Calculated properties

* nickel cluster (n = 5) on a bare TiN(111) substrate with an titanium-terminated surface, lowest form found, unreacted with the surface: DFT-PBEsol (remark: the same calculation in r2SCAN+rVV10 missed its lab check; includes a change of the slab's own moment; the slab's magnetism may be an artefact) E/atom above the bulk metal -0.06 eV, cluster binding energy per atom with respect to atoms in vacuum (> 0 if bound) 5.52 eV, ΔE of fission into supported clusters of size 3 and 2 0.66 eV
* 1T-PtSe2-monolayer-supported W4 cluster, lowest form found, unreacted with the surface: r²SCAN+rVV10 (remark: this method missed its lab check; rests on an intact structure that is metastable against reacting with the surface) E/atom above the bulk metal 3.68 eV, cluster binding energy per atom with respect to atoms in vacuum (> 0 if bound) 4.67 eV, ΔE of fission into supported clusters of size 2 and 2 5.06 eV
* Cu6 supported on H-capped Si(111), with a single H atom per top-layer Si atom, lowest form found, unreacted with the surface: DFT-PBEsol (remark: the same calculation in r2SCAN+rVV10 missed its lab check; a larger cell may hold a lower, longer shape; rests on an intact structure that is metastable against reacting with the surface) E/atom above the bulk metal 1.22 eV, cluster binding energy per atom with respect to atoms in vacuum (> 0 if bound) 2.86 eV, ΔE of fission into supported clusters of size 4 and 2 2.02 eV, ΔE of fission into supported clusters of size 3 and 3 2.18 eV
* 4-atom tantalum nucleus on the clean monoclinic HfO2(-111) surface, lowest form found, unreacted with the surface: r²SCAN+rVV10 (remark: this method missed its lab check) E/atom above the bulk metal 2.54 eV, cluster binding energy per atom with respect to atoms in vacuum (> 0 if bound) 5.76 eV
* Ti ad-cluster of 2 atoms on a freestanding MoS2 sheet one layer thick, lacking one in 16 of its top S atoms, lowest form found, unreacted with the surface: rev-vdW-DF2 (remark: the same calculation in r2SCAN+rVV10 missed its lab check; rests on an intact structure that is metastable against reacting with the surface; the flat form isn't level) E/atom above the bulk metal 0.92 eV, cluster binding energy per atom with respect to atoms in vacuum (> 0 if bound) 4.47 eV
* 2-atom ruthenium nucleus on the clean monoclinic ZrO2(-111) surface, lowest form found, unreacted with the surface: rev-vdW-DF2 (remark: the same calculation in r2SCAN+rVV10 missed its lab check) E/atom above the bulk metal 3.35 eV, cluster binding energy per atom with respect to atoms in vacuum (> 0 if bound) 3.81 eV
* Ru_4 cluster on hydroxylated α-Al2O3(0001) with 15.3 bridging OH groups per nm², lowest form found, unreacted with the surface: rev-vdW-DF2 (remark: the same calculation in r2SCAN+rVV10 missed its lab check) E/atom above the bulk metal 3.45 eV, cluster binding energy per atom with respect to atoms in vacuum (> 0 if bound) 3.71 eV, ΔE of fission into supported clusters of size 2 and 2 3.90 eV
* cluster of 4 Mo atoms on α-cristobalite SiO2(101) terminated by 2.4 OSi(CH3)3 and 2.4 OH groups per square nanometer, lowest form found, unreacted with the surface: DFT-PBEsol (remark: the same calculation in r2SCAN+rVV10 missed its lab check; may include a change of the surface itself; an atom lies within the surface; rests on an intact structure that is metastable against reacting with the surface) E/atom above the bulk metal 3.61 eV, cluster binding energy per atom with respect to atoms in vacuum (> 0 if bound) 3.51 eV, ΔE of fission into supported clusters of size 2 and 2 3.26 eV
* a 6-atom Co cluster on bare β-Si3N4(0001), lowest form found, unreacted with the surface: r²SCAN+rVV10 (remark: this method missed its lab check; the surface is metastable, as it has a lower form; the reference is hcp Co, though this method puts fcc lower) E/atom above the bulk metal 0.44 eV
* a 3-atom W cluster on monolayer WSe2, lowest form found, unreacted with the surface: r²SCAN+rVV10 (remark: this method missed its lab check) E/atom above the bulk metal 4.81 eV, cluster binding energy per atom with respect to atoms in vacuum (> 0 if bound) 3.54 eV
* cluster of 5 Pd atoms on Ta(110), lowest form found, unreacted with the surface: r²SCAN+rVV10 (remark: this method missed its lab check; this method wrongly makes the bulk metal magnetic) E/atom above the bulk metal -1.08 eV
* Co2 cluster adsorbed on monolayer WS2, lowest form found, unreacted with the surface: r²SCAN+rVV10 (remark: this method missed its lab check; rests on an intact structure that is metastable against reacting with the surface; the reference is hcp Co, though this method puts fcc lower) E/atom above the bulk metal 2.54 eV
* Cu 4-mer on clean Ge(100) reconstructed p(2×2) with buckled dimers, lowest form found, unreacted with the surface: r²SCAN+rVV10 (remark: this method missed its lab check) E/atom above the bulk metal 0.75 eV, cluster binding energy per atom with respect to atoms in vacuum (> 0 if bound) 3.38 eV, ΔE of fission into supported clusters of size 2 and 2 -0.20 eV
* cluster of 3 Pd atoms on Mo(110), lowest form found, unreacted with the surface: r²SCAN+rVV10 (remark: this method missed its lab check; this method wrongly makes the bulk metal magnetic) E/atom above the bulk metal -0.47 eV
* cluster of 3 Pd atoms on Co(0001), lowest form found, unreacted with the surface: r²SCAN+rVV10 (remark: this method missed its lab check; this method wrongly makes the bulk metal magnetic) E/atom above the bulk metal 0.28 eV
* cluster of 4 Pd atoms on Ru(0001), lowest form found, unreacted with the surface: r²SCAN+rVV10 (remark: this method missed its lab check; a larger cell may hold a lower, longer shape; this method wrongly makes the bulk metal magnetic) E/atom above the bulk metal 0.07 eV
* a 2-atom Cu cluster on bare α-MoO3(010), lowest form found, unreacted with the surface: r²SCAN+rVV10 (remark: this method missed its lab check; may include a change of the surface itself) E/atom above the bulk metal 0.98 eV, cluster binding energy per atom with respect to atoms in vacuum (> 0 if bound) 3.15 eV
* Co_3 cluster on the clean NiAl(110) surface, lowest form found, unreacted with the surface: r²SCAN+rVV10 (remark: this method missed its lab check; the reference is hcp Co, though this method puts fcc lower) E/atom above the bulk metal 1.14 eV
* a 3-atom Pd cluster on bare NiSi(010), in the setting Pnma, whose b is the shortest axis, lowest form found, including any reaction with the surface: RPBE (remark: the same calculation in r2SCAN+rVV10 missed its lab check; may include a change of the surface itself; it reacts with the surface, and a lower structure may well be missing; this method wrongly makes the bulk metal magnetic; the thin slab distorts; the surface is metastable, as it has a lower form) E/atom above the bulk metal -1.03 eV